DFT results

Within ωB97M-V/SMD//B3LYP-D4 with no outer waters, the reaction of [WO<sub>3</sub>(OH)]⁻ with C<sub>6</sub>H<sub>8</sub>O<sub>7</sub> in water to give [WO<sub>2</sub>(C<sub>6</sub>H<sub>6</sub>O<sub>7</sub>)(OH)]⁻ and H<sub>2</sub>O (ligand, in any protonation state: citrate) (remark: not checked against measurements, and ωB97M-V/SMD's mean absolute error on binding constants is 8.1 log units) is found to have a log_10 K (25 °C) of 8.4 and a standard Gibbs free energy of reaction at 25 °C of -48.1 kJ/mol.

the decomposition step of surface-bound cyclic C(CH<sub>2</sub>CH<sub>3</sub>)CH<sub>2</sub>CH<sub>2</sub>CH<sub>2</sub>CH<sub>2</sub>CH to cyclic C(CH<sub>2</sub>CH<sub>3</sub>)CH<sub>2</sub>CH<sub>2</sub>CH<sub>2</sub>CHCH plus adsorbed H on Ru(10-15) was studied in harmonic transition-state theory on RPBE//rev-vdW-DF2, where its log10 of the forward rate constant in s⁻¹ at 200 °C equals 12.8, its log10 of the forward rate constant in s⁻¹ at 300 °C equals 12.9, its log10 of the forward rate constant in s⁻¹ at 400 °C equals 12.9, its 300 °C reverse rate constant per site at unit coverages, log10(k/s⁻¹) equals 7.0 and its log10 of the reactive sticking coefficient at 300 °C equals -2.2.

Within PBEsol ΔSCF on r2SCAN+rVV10 geometries, a surface Ru atom (bonded to H, 6 Al and 4 Ru, and to C of the adsorbate; 0.2 Å above the adsorbate-free surface's top heavy atom; one of 2 alike) beside intact adsorbed (benzene)(1,3-cyclohexadiene)ruthenium on clean (110) surface of RuAl (adsorbed at an areal density of 1.00/nm²) (remark: its lab check passed, but had no case like this; partly dissociated, with a bond stretched by over 18%; its calibration, in a metal, may not carry over; at best metastable, as a reacted form is lower) is found to have a binding energy of the Ru 3d5/2 photoemission line (zero at the Fermi level, calibrated using one measured line) of 278.95 eV.

The carbon self-interstitial in zinc blende carborundum (3C polytype, charge +1, spin 1/2, about D2 symmetry, nucleus: C with 4 Si at 1.86 to 1.89 Å, 5.76 Å from the atom with the most spin, mean of 4 alike) was studied in r2SCAN on HSE06 geometries, where its ∫(ρ↑ − ρ↓) dV over the atom's Voronoi cell equals 0.005 electrons.

Sulfur at the oxygen position in alpha-quartz silicon dioxide (charge +1, spin 1/2, about C1 symmetry, nucleus: O with 2 Si at 1.62 Å, 3.31 Å from the atom with the most spin) was studied in DD-PBE0 on HSE06 geometries, where its isotropic hyperfine interaction with the oxygen-17 nucleus equals -5.57 MHz, its uniaxial hyperfine constant b of the oxygen-17 nucleus (A∥ = a + 2b) equals -1.74 MHz, its e²qQ/h for ¹⁷O equals -5.37 MHz and its ∫(ρ↑ − ρ↓) dV over the atom's Voronoi cell equals 0.013 electrons.

An O atom (neighbours Ga at 1.86 Å (which has 4 O), Zn at 1.97 Å (4 O), In at 2.14 Å (5 O); 2.59 Å from the defect) at an O vacancy holding two H (charge 0; as two H on metals; the missing O was bonded to 1 In, 1 Ga and 2 Zn; nearest metals Zn at 1.7 Å, Ga at 1.9 Å, Zn at 2.3 Å, In at 2.4 Å and Zn at 3.5 Å) in amorphous indium gallium zinc oxide with an atomic ratio of In:Ga:Zn = 1:3:2 was studied in DFT (r2SCAN) (remark: not checked against measurements; a learned potential made the glass; with the core hole its sign may differ), where its O 1s binding energy shift in the initial-state approximation, relative to the O mean in the pristine film equals -0.03 eV and its initial-state oxygen 1s core-electron binding energy minus that of the same atom without the defect equals 0.42 eV.

Within r2SCAN+rVV10, initially bare GaAs(110), after adsorbing 8.9 Cl per nm² (1.35 nm² cell) (remark: a rebuilt layer, which a real surface needn't reach; this method missed its lab check on level shifts) is found to have a slab VBM vs. vacuum of -6.17 eV and a CBM of the slab vs. vacuum of -4.82 eV.

An O atom (bonded to 2 In and 2 Ga; 2.62 Å from the defect) at interstitial H (charge -1; as a hydroxyl; nearest metals Ga at 2.4 Å, In at 2.6 Å, In at 2.6 Å, Zn at 3.0 Å and Ga at 3.2 Å) in amorphous InGaZnO4 (cooled at 270 K/ps) was studied in LAK on r2SCAN geometries (remark: such values missed their lab check; a learned potential made the glass; it may ionize in a larger cell; metals trap two of the electrons, and in HSE06 such forms are almost never as stable as charge +1; includes a lasting rearrangement of the glass), where its C_Q (e²qQ/h) of ¹⁷O equals -2.64 MHz.

Antisite disorder in TiSi (Pnma) (long-range order parameter 0.90, where 1 is ordered and 0 random) was studied in r2SCAN on PBEsol geometries (remark: run without spin, though such a defect may be magnetic), where its estimated relative weight of Ti states in the Fermi-level PDOS equals 94 % and its estimated relative weight of Si states in the Fermi-level PDOS equals 6 %.

an isolated Sc⁰–Y⁰ atom pair (lowest state identified, atoms colliding head-on, vs. initial relative kinetic energy) was studied in scalar-relativistic PBE0 (remark: not checked against measurements), where its closest-approach distance at 1000 eV equals 0.565 Å and its closest-approach distance at 3000 eV equals 0.3878 Å.

Within DFT-PBEsol, Si at the Σ5 (001) twist grain boundary in bcc Mo (solute coverage of one atom per 0.99 nm²) (remark: only its sign in r2SCAN was checked against measurements) is found to have a Rice-Wang embrittlement energy per solute atom, signed negative for embrittlers and positive for cohesion enhancers, solute at its lowest-energy site on either fracture surface of -0.94 eV.

Within r2SCAN+rVV10, AlMe3 adsorbed on a free monolayer of WSe2 (associative (non-dissociative) adsorption at 0.66 nm⁻²) is found to have a surface deformation energy of 0.00 eV, an adsorbate contribution to the deformation energy of 0.08 eV, an interaction energy between the deformed adsorbate and the deformed surface of -0.62 eV and an E<sub>ads</sub>,nl (nonlocal dispersion part of the adsorption energy) of -0.34 eV.

the gas-phase dissociation SiMeCl2⁻ → SiMeCl⁻ + Cl was studied in ωB97M-V//ωB97X-D3(BJ) (remark: not checked against measurements), where its ΔE<sub>diss</sub>(0 K) equals 4.81 eV.

Within DFT (r2SCAN), a molybdenum vacancy defect in α-moly disilicide (remark: not checked against measurements) is found to have a minimum principal component of the elastic dipole tensor (positive = expansive) of -5.4 eV, a second-largest principal component of the elastic dipole tensor (positive if the defect expands the lattice) of -5.4 eV and a largest principal value of the elastic dipole tensor (positive for lattice expansion) of -1.2 eV.

Within hybrid DFT (HSE06), C on O's site next to interstitial F in monoclinic HfO2 (P21/c) (charge 0, spin 1/2, on the O site with 3 Hf at a mean 2.08 Å, about C1 symmetry, nucleus: F with 3 Hf at 2.17 to 2.45 Å and 1 O at 2.48 Å, part of the defect, 2.53 Å from the atom with the most spin) (remark: a lower, rearranged state exists; in a test radical the isotropic part was over 25% off the all-electron value) is found to have a principal value of A(¹⁹F) with the smallest magnitude of 116 MHz, a ¹⁹F hyperfine A-tensor eigenvalue with the second-largest absolute value of 117 MHz, a largest-magnitude ¹⁹F HFC tensor principal component of 221 MHz and a core-polarization contribution to the isotropic ¹⁹F hyperfine constant of -20.2 MHz.

SiF<sub>3</sub>N(CH<sub>3</sub>)<sub>2</sub> adsorbed on the (111) facet of NiSi<sub>2</sub> with Si as the terminating layer was studied in detailed balance with unit sticking on rev-vdW-DF2 (remark: this method missed its lab check on binding energies), where its lg(k<sub>des</sub>/s⁻¹) at T = 200 °C equals 12.3, its lg(k<sub>des</sub>/s⁻¹) at T = 300 °C equals 13.0 and its lg(k<sub>des</sub>/s⁻¹) at T = 400 °C equals 13.5.

gaseous SiF2(NiPr2) (name: (diisopropylamido)difluorosilicon) was studied in ωB97X-D3(BJ), where its zero-point energy correction equals 5.527 eV.

Within r2SCAN+rVV10, the reaction Si3H8(g) → SiH(SiH3)2* + H* (dissociative adsorption) at neighbouring atoms of two dimers in one row (bare Si and bare Si) on unpassivated, adsorbate-free Si(001) surface, 2×1 (surface cell area 2.36 nm²) (remark: not checked against measurements) is found to have an adsorption energy of the reactant before it reacts (negative values mean binding) of -0.75 eV.

SiH3 adsorbed on bare anatase TiO2(101) (coverage 0.86 per nm², intact) was studied in rev-vdW-DF2//r2SCAN+rVV10 (remark: not checked against measurements; a self-trapped state could be lower; the gap nearly closes, so it's sensitive to the cell and method), where its electronic adsorption energy ΔE<sub>ads</sub>, exothermic negative equals -2.63 eV.

Within rev-vdW-DF2, cyclo[CH2CHCHCHCH2CHCHCH] adsorbed on Si-terminated PtSi(011) (axes b < a < c) (remark: this method missed its lab check) is found to have a formation energy relative to CH<sub>4</sub>(g) and H<sub>2</sub>(g) of 6.82 eV.

Within DFT (LDA), polar orthorhombic ZrO<sub>2</sub> whose cation sites are 12.5% Gd and 6.25% Ti, with 3.12% of the O sites vacant to compensate (stress-free, single Zr<sub>26</sub>Gd<sub>4</sub>Ti<sub>2</sub>O<sub>62</sub> special quasirandom structure, collective polarization reversal through the Pbcm intermediate with oxygen crossing the cation planes) (remark: the same calculation in r2SCAN+rVV10 missed its lab check; the polar phase is strongly distorted; real films switch at far lower fields) is found to have an intrinsic switching field from the maximum slope of the energy path, forward of 16.3 MV/cm and an E<sub>c</sub>,int from the path's maximum slope, backward direction of 22.9 MV/cm.

Ni_Cu at the unstable stacking fault along the 1/6[11-2] slip path on (111) in copper (Cu) (Fm-3m) was studied in PBEsol on r2SCAN geometries (remark: not checked against measurements), where its ΔE<sub>seg</sub> (site adjacent to the fault plane, nearest position, negative = segregation favored) equals 0.031 eV and its segregation energy at the lowest-energy site near the fault (negative = bound) equals -0.003 eV.

An O atom (bonded to 2 Ga and 1 Zn at 1.83 to 1.99 Å) in a-GaZnO (Ga:Zn = 1:1) (melt-quench model no. 2, without defects) was studied in HSE06 on r2SCAN geometries (remark: such values missed their lab check; a learned potential made the glass), where its C_Q (e²qQ/h) of ¹⁷O equals -4.88 MHz.

Within ωB97M-V//ωB97X-D3(BJ), gaseous Cu(N2) (name: (dinitrogen)copper) (remark: not checked against measurements) is found to have a first vertical ionization energy of 7.57 eV, a first adiabatic ionization energy of 6.69 eV, a vertical first electron affinity of 1.06 eV, an adiabatic electron affinity of 1.13 eV and a vertical detachment energy of the anion of 1.12 eV.